Ti11Rh9Pt4 in Cmmm, no. 65; r²SCAN; plasma frequency: 2.56 eV; rms Fermi velocity: 2.77 ×10⁵ m/s; resistivity times mean free path: 23.9 ×10⁻¹⁶ Ω m²; lowest plasma frequency: 1.64 eV; highest plasma frequency: 3.58 eV; resistivity times mean free path along best axis: 13.6 ×10⁻¹⁶ Ω m²
Cs3Ag2YF9 in P-3m1, no. 164; r²SCAN; plasma frequency: 0.52 eV; rms Fermi velocity: 0.94 ×10⁵ m/s; resistivity times mean free path: 206 ×10⁻¹⁶ Ω m²; lowest plasma frequency: 0.30 eV; highest plasma frequency: 0.59 eV; resistivity times mean free path along best axis: 168 ×10⁻¹⁶ Ω m²
Ca2ScIrO6 in P2_1/c, no. 14; r²SCAN; plasma frequency: 1.76 eV; rms Fermi velocity: 2.06 ×10⁵ m/s; resistivity times mean free path: 35.7 ×10⁻¹⁶ Ω m²; lowest plasma frequency: 1.61 eV; highest plasma frequency: 1.88 eV; resistivity times mean free path along best axis: 31.5 ×10⁻¹⁶ Ω m²
Zr5RuRh2 in Pbam, no. 55; r²SCAN; plasma frequency: 3.13 eV; rms Fermi velocity: 2.86 ×10⁵ m/s; resistivity times mean free path: 15.8 ×10⁻¹⁶ Ω m²; lowest plasma frequency: 2.32 eV; highest plasma frequency: 3.58 eV; resistivity times mean free path along best axis: 12.7 ×10⁻¹⁶ Ω m²
BaGe6 in Cmcm, no. 63; r²SCAN; plasma frequency: 4.40 eV; rms Fermi velocity: 7.22 ×10⁵ m/s; resistivity times mean free path: 21.4 ×10⁻¹⁶ Ω m²; lowest plasma frequency: 1.57 eV; highest plasma frequency: 7.28 eV; resistivity times mean free path along best axis: 8.38 ×10⁻¹⁶ Ω m²
NiPdTe3 in Cmc21; r²SCAN; plasma frequency: 3.33 eV; rms Fermi velocity: 4.35 ×10⁵ m/s; resistivity times mean free path: 20.7 ×10⁻¹⁶ Ω m²; lowest plasma frequency: 2.69 eV; highest plasma frequency: 3.88 eV; resistivity times mean free path along best axis: 15.8 ×10⁻¹⁶ Ω m²
ThCoSi3 in I4mm, no. 107; r²SCAN; plasma frequency: 3.70 eV; rms Fermi velocity: 5.29 ×10⁵ m/s; resistivity times mean free path: 20.8 ×10⁻¹⁶ Ω m²; lowest plasma frequency: 2.56 eV; highest plasma frequency: 4.15 eV; resistivity times mean free path along best axis: 17.6 ×10⁻¹⁶ Ω m²
FeCu6Zn5 in Cmmm, no. 65; r²SCAN; plasma frequency: 6.93 eV; rms Fermi velocity: 8.44 ×10⁵ m/s; resistivity times mean free path: 10.4 ×10⁻¹⁶ Ω m²; lowest plasma frequency: 6.58 eV; highest plasma frequency: 7.26 eV; resistivity times mean free path along best axis: 9.40 ×10⁻¹⁶ Ω m²
Zr2IrAu in Amm2, no. 38; r²SCAN; plasma frequency: 3.47 eV; rms Fermi velocity: 3.97 ×10⁵ m/s; resistivity times mean free path: 17.5 ×10⁻¹⁶ Ω m²; lowest plasma frequency: 3.17 eV; highest plasma frequency: 3.75 eV; resistivity times mean free path along best axis: 14.8 ×10⁻¹⁶ Ω m²
Sr3Ir4Zn2 in C2/m, no. 12; r²SCAN; plasma frequency: 2.15 eV; rms Fermi velocity: 2.49 ×10⁵ m/s; resistivity times mean free path: 29.4 ×10⁻¹⁶ Ω m²; lowest plasma frequency: 1.48 eV; highest plasma frequency: 2.56 eV; resistivity times mean free path along best axis: 20.3 ×10⁻¹⁶ Ω m²
AgS4 in C2/m, no. 12; r2SCAN+rVV10; plasma frequency: 2.45 eV; rms Fermi velocity: 5.37 ×10⁵ m/s; resistivity times mean free path: 44.8 ×10⁻¹⁶ Ω m²; lowest plasma frequency: 0.59 eV; highest plasma frequency: 3.73 eV; resistivity times mean free path along best axis: 19.1 ×10⁻¹⁶ Ω m²
Rb3Np2ZrSe6 in C2/m, no. 12; r2SCAN+rVV10; plasma frequency: 0.94 eV; rms Fermi velocity: 1.93 ×10⁵ m/s; resistivity times mean free path: 135 ×10⁻¹⁶ Ω m²; lowest plasma frequency: 0.62 eV; highest plasma frequency: 1.31 eV; resistivity times mean free path along best axis: 84.7 ×10⁻¹⁶ Ω m²
C15 YbNi2; r²SCAN; plasma frequency: 3.14 eV; rms Fermi velocity: 1.98 ×10⁵ m/s; resistivity times mean free path: 12.8 ×10⁻¹⁶ Ω m²; spin polarisation of current: 27 %
Sr5Zn2Sn5 in C2/m; r²SCAN; plasma frequency: 2.18 eV; rms Fermi velocity: 3.93 ×10⁵ m/s; resistivity times mean free path: 46.5 ×10⁻¹⁶ Ω m²; lowest plasma frequency: 0.50 eV; highest plasma frequency: 3.50 eV; resistivity times mean free path along best axis: 18.7 ×10⁻¹⁶ Ω m²
Rh5PdPt6 in Immm, no. 71; r²SCAN; plasma frequency: 5.56 eV; rms Fermi velocity: 3.45 ×10⁵ m/s; resistivity times mean free path: 6.54 ×10⁻¹⁶ Ω m²; lowest plasma frequency: 5.33 eV; highest plasma frequency: 5.72 eV; resistivity times mean free path along best axis: 6.22 ×10⁻¹⁶ Ω m²
MnInZrS3 in Cmcm, no. 63; r²SCAN; plasma frequency: 2.13 eV; rms Fermi velocity: 3.77 ×10⁵ m/s; resistivity times mean free path: 44.0 ×10⁻¹⁶ Ω m²; lowest plasma frequency: 0.63 eV; highest plasma frequency: 2.88 eV; resistivity times mean free path along best axis: 25.6 ×10⁻¹⁶ Ω m²
Ti6FeGa2 in P-62m, no. 189; r²SCAN; plasma frequency: 3.12 eV; rms Fermi velocity: 2.51 ×10⁵ m/s; resistivity times mean free path: 13.9 ×10⁻¹⁶ Ω m²; lowest plasma frequency: 2.06 eV; highest plasma frequency: 4.55 eV; resistivity times mean free path along best axis: 7.60 ×10⁻¹⁶ Ω m²
C15 PuAl2; r²SCAN; plasma frequency: 4.20 eV; rms Fermi velocity: 4.59 ×10⁵ m/s; resistivity times mean free path: 14.9 ×10⁻¹⁶ Ω m²; spin polarisation of current: -30 %
GeVO2 in C2/m, no. 12; r2SCAN+U; plasma frequency: 5.50 eV; rms Fermi velocity: 10.5 ×10⁵ m/s; resistivity times mean free path: 17.6 ×10⁻¹⁶ Ω m²; lowest plasma frequency: 1.10 eV; highest plasma frequency: 6.86 eV; resistivity times mean free path along best axis: 11.7 ×10⁻¹⁶ Ω m²
Y4Pd3Au in Pmm2, no. 25; r²SCAN; plasma frequency: 4.14 eV; rms Fermi velocity: 4.86 ×10⁵ m/s; resistivity times mean free path: 15.2 ×10⁻¹⁶ Ω m²; lowest plasma frequency: 3.09 eV; highest plasma frequency: 4.92 eV; resistivity times mean free path along best axis: 11.1 ×10⁻¹⁶ Ω m²
Ti2GaGe in P21/m; r²SCAN; plasma frequency: 3.36 eV; rms Fermi velocity: 3.77 ×10⁵ m/s; resistivity times mean free path: 16.9 ×10⁻¹⁶ Ω m²; lowest plasma frequency: 2.64 eV; highest plasma frequency: 4.31 eV; resistivity times mean free path along best axis: 10.2 ×10⁻¹⁶ Ω m²
Hf8Pd3Ag in P4/mmm, no. 123; r²SCAN; plasma frequency: 3.86 eV; rms Fermi velocity: 4.54 ×10⁵ m/s; resistivity times mean free path: 16.4 ×10⁻¹⁶ Ω m²; lowest plasma frequency: 2.71 eV; highest plasma frequency: 4.33 eV; resistivity times mean free path along best axis: 12.9 ×10⁻¹⁶ Ω m²
V2Ru2Ge in R-3m, no. 166; r²SCAN; plasma frequency: 4.05 eV; rms Fermi velocity: 4.39 ×10⁵ m/s; resistivity times mean free path: 14.1 ×10⁻¹⁶ Ω m²; lowest plasma frequency: 4.00 eV; highest plasma frequency: 4.15 eV; resistivity times mean free path along best axis: 13.8 ×10⁻¹⁶ Ω m²
K2Cu2Te5 in Cmcm, no. 63; r2SCAN+rVV10; plasma frequency: 0.45 eV; rms Fermi velocity: 2.03 ×10⁵ m/s; resistivity times mean free path: 572 ×10⁻¹⁶ Ω m²; lowest plasma frequency: 0.38 eV; highest plasma frequency: 0.52 eV; resistivity times mean free path along best axis: 412 ×10⁻¹⁶ Ω m²
YPtAu in I4mm, no. 107; r²SCAN; plasma frequency: 4.20 eV; rms Fermi velocity: 5.77 ×10⁵ m/s; resistivity times mean free path: 17.1 ×10⁻¹⁶ Ω m²; lowest plasma frequency: 3.69 eV; highest plasma frequency: 5.06 eV; resistivity times mean free path along best axis: 12.2 ×10⁻¹⁶ Ω m²
WPd3Pt4 in I4/mmm, no. 139; r²SCAN; plasma frequency: 3.94 eV; rms Fermi velocity: 3.84 ×10⁵ m/s; resistivity times mean free path: 13.7 ×10⁻¹⁶ Ω m²; lowest plasma frequency: 3.63 eV; highest plasma frequency: 4.09 eV; resistivity times mean free path along best axis: 13.0 ×10⁻¹⁶ Ω m²
SrLaPt2 in Amm2, no. 38; r²SCAN; plasma frequency: 4.13 eV; rms Fermi velocity: 5.58 ×10⁵ m/s; resistivity times mean free path: 16.8 ×10⁻¹⁶ Ω m²; lowest plasma frequency: 3.64 eV; highest plasma frequency: 4.46 eV; resistivity times mean free path along best axis: 15.2 ×10⁻¹⁶ Ω m²
Hf2V4Ga3N3 in C2/c, no. 15; r²SCAN; plasma frequency: 1.70 eV; rms Fermi velocity: 1.84 ×10⁵ m/s; resistivity times mean free path: 35.9 ×10⁻¹⁶ Ω m²; lowest plasma frequency: 1.02 eV; highest plasma frequency: 2.03 eV; resistivity times mean free path along best axis: 25.9 ×10⁻¹⁶ Ω m²
Sc2TaFe in P4mm; r²SCAN; plasma frequency: 2.93 eV; rms Fermi velocity: 2.42 ×10⁵ m/s; resistivity times mean free path: 15.3 ×10⁻¹⁶ Ω m²; lowest plasma frequency: 2.17 eV; highest plasma frequency: 3.24 eV; resistivity times mean free path along best axis: 12.8 ×10⁻¹⁶ Ω m²
Ca2GaGe in Amm2; r²SCAN; plasma frequency: 2.61 eV; rms Fermi velocity: 5.07 ×10⁵ m/s; resistivity times mean free path: 38.1 ×10⁻¹⁶ Ω m²; lowest plasma frequency: 1.27 eV; highest plasma frequency: 3.99 eV; resistivity times mean free path along best axis: 16.8 ×10⁻¹⁶ Ω m²
SrPt3Ge2 in P6/mmm, no. 191; r²SCAN; plasma frequency: 5.66 eV; rms Fermi velocity: 5.68 ×10⁵ m/s; resistivity times mean free path: 10.7 ×10⁻¹⁶ Ω m²; lowest plasma frequency: 4.30 eV; highest plasma frequency: 7.68 eV; resistivity times mean free path along best axis: 6.83 ×10⁻¹⁶ Ω m²
Ti4NbBi4 in I4/m; r²SCAN; plasma frequency: 2.40 eV; rms Fermi velocity: 2.81 ×10⁵ m/s; resistivity times mean free path: 26.4 ×10⁻¹⁶ Ω m²; lowest plasma frequency: 1.91 eV; highest plasma frequency: 3.16 eV; resistivity times mean free path along best axis: 17.7 ×10⁻¹⁶ Ω m²